Computed values

crystal	space group	theory	lowest optical phonon frequency at Γ (imaginary shown as negative) [cm-1]
HgIn	P-6m2	CHGNet 0.3.0 (machine-learned potential)	19.66